Compound, Case, Method, Remark, Result
the reaction CH3CCH3* → CH3CCH2* + H* on Si/Ti-terminated C54-TiSi2(131) (axes a < b < c), -, optB88-vdW//rev-vdW-DF2, not checked against measurements, ΔE of reaction with adsorbates at infinite separation 0.06 eV
a-Al2O3 with a surface OH coverage of 7.2 per nm², "reaction MoCl5 → MoCl4* + Cl* at a full inhibitor layer of butanoic acid (bound by nPrCOOH + OH* → C4H7O2* + H2O; 4.5 per nm²), less one molecule per cell,, surface cell area 1.11 nm²", r²SCAN+rVV10, not checked against measurements; one patch of a glass that a learned potential made; the reference layer relaxed to a lower form; the slab has a lower form, "ΔE, separated reactants → adsorbed products -0.33 eV"